[GGA-PBEsol] TiCo4Al (#216): heat of formation = -0.3 eV atom⁻¹
[SevenNet-0 (machine-learned potential)] ScYAl2O6 (P-3m1): heat of formation = -3.3 eV atom⁻¹
[DFT-LDA] MgZnO2 (#26): heat of formation = -2.4 eV atom⁻¹
[optB86b-vdW] PtNi3Ge4 (Pm) (remark: doubtful: it includes the strain energy of another functional's geometry): heat of formation = -0.4 eV atom⁻¹
[GGA-PBE] AsSbSeTe2 (R3m) (remark: doubtful: it includes the strain energy of another functional's geometry): heat of formation = -0.1 eV atom⁻¹
[r2SCAN meta-GGA] SnSi4C5 (#160) (remark: doubtful: it includes the strain energy of another functional's geometry): heat of formation = 0.0 eV atom⁻¹
[GGA-PBEsol] BeVN2 (P63/mmc): heat of formation = -0.9 eV atom⁻¹
[GGA-PBEsol] Y3Sc4N7 (#166), ordering with R-3m symmetry, 43% of pairs unlike: heat of formation = -1.9 eV atom⁻¹
[SevenNet-0 (machine-learned potential)] Sr2ScTaO6 (Amm2): heat of formation = -3.2 eV atom⁻¹
[DFT-LDA] Ru2Cl3Br3 (#6) (remark: doubtful: it includes the strain energy of another functional's geometry): heat of formation = -0.7 eV atom⁻¹
[r2SCAN meta-GGA] Nb3VCN3 (Pmm2): heat of formation = -1.0 eV atom⁻¹
[PET-MAD-S 1.6 (machine-learned potential)] W2Mo3N5 (#187): heat of formation = -0.3 eV atom⁻¹
[GGA-PBEsol] W2V2SeTe7 (#156) (remark: doubtful: it includes the strain energy of another functional's geometry): heat of formation = -0.3 eV atom⁻¹
[PET-OMat-S (machine-learned potential)] Ta2NbN3 (P3m1): heat of formation = -0.8 eV atom⁻¹
[revPBE] GeSi3O8 (#25) (remark: doubtful: it includes the strain energy of another functional's geometry): heat of formation = -2.1 eV atom⁻¹
[MACE-MPA-0+D3(BJ) (machine-learned potential)] rock-salt zinc oxide (#225): heat of formation = -1.5 eV atom⁻¹; vs experiment: ZnO (P63mc): formation enthalpy = -350.46 kJ/mol (single crystal, 298.15 K, calorimetry)
[SevenNet-l3i5 (machine-learned potential)] ZnSnO2 (#99) (remark: doubtful: it includes the strain energy of another functional's geometry): heat of formation = -1.2 eV atom⁻¹
[GGA-PBEsol] RbGaTe2 (#194): heat of formation = -0.5 eV atom⁻¹
[r2SCAN+SOC] HfTi2N3 (P21/m): heat of formation = -1.9 eV atom⁻¹
[PW91] titanium orthosilicate (#216) (remark: doubtful: it includes the strain energy of another functional's geometry): heat of formation = -2.9 eV atom⁻¹
[SevenNet-0 (machine-learned potential)] bilayer strontium ruthenate (#139): heat of formation = -2.0 eV atom⁻¹
[GGA-PBE] W2MoGeSi5 (Cm): heat of formation = -0.3 eV atom⁻¹
[GGA-PBEsol] NbZn2 (#227): heat of formation = -0.2 eV atom⁻¹
[DFT-LDA] InGa3As4 (#160) (remark: doubtful: it includes the strain energy of another functional's geometry): heat of formation = -0.3 eV atom⁻¹